Computed values

[HSE12s] LiSrZnF6 (No. 149), (11-20) face, 7.7 Å thick film: electronic DOS in a window of about ±0.2 eV centered on the Fermi energy = 0.629 states/eV per atom
[r2SCAN meta-GGA] Ru5Pt4 (No. 139), (001) face, 7.6 Å thick film (remark: doubtful): electronic DOS in a window of about ±0.2 eV centered on the Fermi energy = 1.097 states/eV per atom
[DFT (PBEsol)] TaRu2In (No. 225): electronic DOS in a window of about ±0.2 eV centered on the Fermi energy = 0.155 states/eV per atom, ⟨vF⟩ = 2.757 10⁵ m/s
[DFT-LDA] SrMgZn, thin film exposing the (001) face, roughly 8 angstroms thick, using the ordered phase's crystallographic axes, outermost strontium atoms replaced by europium: electronic DOS in a window of about ±0.2 eV centered on the Fermi energy = 1.162 states/eV per atom, spin polarization around the Fermi energy = 35.91 %, maximum spin magnetic moment on a single atom = 6.836 μ_B
[HSE12s] TaNi5 (C2/m), (100) surface, 7.6 Å film: electronic DOS in a window of about ±0.2 eV centered on the Fermi energy = 0.454 states/eV per atom
[r2SCAN+SOC] Ta4GeSi (No. 124), (101) face, 7.9 Å thick film: electronic DOS in a window of about ±0.2 eV centered on the Fermi energy = 0.688 states/eV per atom
[HSE06 hybrid DFT] Ti3GeC (Cmcm), (110) surface, 6.0 Å film: electronic DOS in a window of about ±0.2 eV centered on the Fermi energy = 0.399 states/eV per atom
[r2SCAN+SOC] Hf6ZnSn2 (No. 189), (10-10) face, 13.2 Å thick film: electronic DOS in a window of about ±0.2 eV centered on the Fermi energy = 0.932 states/eV per atom
[DFT (PBEsol)] YPd2Sn2 (P4/nmm), (100) surface, 4.4 Å film: electronic DOS in a window of about ±0.2 eV centered on the Fermi energy = 0.603 states/eV per atom
[DFT-LDA] Ti3Sn2N5 (No. 12), (100) face, 10.0 Å thick film: electronic DOS in a window of about ±0.2 eV centered on the Fermi energy = 0.253 states/eV per atom
[PBEsol+SOC] CeNi2P2 (No. 139), (100) face, 3.9 Å thick film: electronic DOS in a window of about ±0.2 eV centered on the Fermi energy = 1.968 states/eV per atom, maximum spin magnetic moment on a single atom = 0.838 μ_B, largest absolute orbital contribution to an atom's magnetic moment = 0.626 μ_B
[MS0] HfPdAu2 (No. 59), (001) face, 20.0 Å thick film: electronic DOS in a window of about ±0.2 eV centered on the Fermi energy = 0.466 states/eV per atom